{"compound": "SiCCl₃F₃", "space_group": "C2/m", "method": "r²SCAN+rVV10 shifted to the HSE06 gap", "refractive index n (λ → ∞)": 1.57, "optical dielectric constant": 2.47, "refractive index at a wavelength of 589 nm": 1.59, "birefringence in the long-wavelength limit": 0.077, "birefringence Δn at 589 nm": 0.081, "Abbe's number": 57}
{"compound": "Ba₂NdWO₆", "space_group": "C2/m", "method": "r²SCAN+U shifted to the HSE06 gap", "refractive index n (λ → ∞)": 2.19, "optical dielectric constant": 4.81, "refractive index at a wavelength of 589 nm": 2.32, "birefringence in the long-wavelength limit": 0.037, "birefringence Δn at 589 nm": 0.131, "direct absorption onset at α = 1 μm⁻¹ [eV]": 2.50}
{"compound": "SiAsSe3", "space_group": "R-3", "method": "r²SCAN+rVV10 shifted to the HSE06 gap", "refractive index n (λ → ∞)": 2.98, "optical dielectric constant": 8.88, "refractive index at a wavelength of 589 nm": 3.49, "birefringence in the long-wavelength limit": 0.325, "birefringence Δn at 589 nm": 0.399, "direct absorption onset at α = 1 μm⁻¹ [eV]": 2.21}
{"compound": "Na₄CrIr₃S₈", "space_group": "R3̄m", "method": "r²SCAN shifted to the HSE06 gap", "refractive index n (λ → ∞)": 2.76, "optical dielectric constant": 7.60, "refractive index at a wavelength of 589 nm": 3.12, "birefringence in the long-wavelength limit": 0.452, "birefringence Δn at 589 nm": 0.558, "direct absorption onset at α = 1 μm⁻¹ [eV]": 2.19}